Simulation summary

Formula, Symmetry, System, Theory, Result
monoclinic MnCoO₄, #4, -, HSE06+D3(BJ), magnetization M 0.67 μB per atom
GeBiSbSe₄, -, freestanding sheet, HSE06@PBE, calculated lowest direct band-gap energy E_dir 1.164 eV